Relaxed structures from a DFT study of a free-standing 2.9 nm thick (10-11) film of Ti (P63/mmc); 26 atomic layers, both faces Ti-terminated and cut 0.37 Å above the next layer

They can include metastable forms, forms that only their symmetry keeps from distorting, and reference structures, such as a clean host or a free molecule. Many lattices were held, and may come from another functional.

A film (26 Ti atoms), relaxed in PBEsol:
26
Lattice="2.9357 0 0 1.4679 5.2894 0 0 0 42.1" pbc="T T F"
Ti 2.936 2.225 7.853
Ti 1.468 4.623 8.25
Ti 1.468 1.089 9.902
Ti 2.936 3.497 10.3
Ti 1.468 5.102 12.117
Ti 1.468 2.245 12.492
Ti 2.936 3.883 14.293
Ti 2.936 1.023 14.684
Ti 1.468 2.663 16.483
Ti 2.936 5.092 16.868
Ti 2.936 1.439 18.669
Ti 1.468 3.869 19.054
Ti 1.468 0.216 20.857
Ti 2.936 2.647 21.243
Ti 1.468 4.284 23.046
Ti 1.468 1.424 23.431
Ti 2.936 3.061 25.232
Ti 2.936 0.2 25.617
Ti 1.468 1.84 27.416
Ti 2.936 4.27 27.807
Ti 2.936 0.618 29.608
Ti 1.468 3.051 29.983
Ti 2.936 4.656 31.8
Ti 2.936 1.774 32.198
Ti 1.468 3.53 33.85
Ti 1.468 0.639 34.247

A film (26 Ti atoms), relaxed in r2SCAN:
26
Lattice="2.9357 0 0 1.4679 5.2894 0 0 0 42.1" pbc="T T F"
Ti 2.936 2.249 7.574
Ti 1.468 4.617 7.964
Ti 1.468 1.074 9.692
Ti 2.936 3.491 10.087
Ti 1.468 5.093 11.948
Ti 1.468 2.248 12.314
Ti 2.936 3.875 14.173
Ti 2.936 1.026 14.547
Ti 1.468 2.656 16.405
Ti 2.936 5.097 16.776
Ti 2.936 1.434 18.634
Ti 1.468 3.875 19.006
Ti 1.468 0.211 20.864
Ti 2.936 2.652 21.236
Ti 1.468 4.278 23.094
Ti 1.468 1.429 23.466
Ti 2.936 3.056 25.324
Ti 2.936 0.207 25.695
Ti 1.468 1.837 27.553
Ti 2.936 4.278 27.927
Ti 2.936 0.616 29.786
Ti 1.468 3.06 30.152
Ti 2.936 4.662 32.013
Ti 2.936 1.789 32.408
Ti 1.468 3.536 34.136
Ti 1.468 0.614 34.526

A film (26 Ti atoms, net moment 4.6 μB), relaxed in r2SCAN:
26
Lattice="2.9357 0 0 1.4679 5.2894 0 0 0 42.1" pbc="T T F"
Ti 2.936 2.16 7.583
Ti 1.468 4.687 7.978
Ti 1.468 1.065 9.708
Ti 2.936 3.509 10.042
Ti 1.468 5.09 11.943
Ti 1.468 2.25 12.316
Ti 2.936 3.882 14.175
Ti 2.936 1.03 14.545
Ti 1.468 2.659 16.406
Ti 2.936 5.098 16.775
Ti 2.936 1.433 18.635
Ti 1.468 3.874 19.007
Ti 1.468 0.211 20.864
Ti 2.936 2.653 21.236
Ti 1.468 4.279 23.093
Ti 1.468 1.431 23.465
Ti 2.936 3.055 25.325
Ti 2.936 0.205 25.694
Ti 1.468 1.834 27.555
Ti 2.936 4.271 27.925
Ti 2.936 0.614 29.784
Ti 1.468 3.063 30.157
Ti 2.936 4.644 32.058
Ti 2.936 1.799 32.392
Ti 1.468 3.466 34.122
Ti 1.468 0.703 34.517
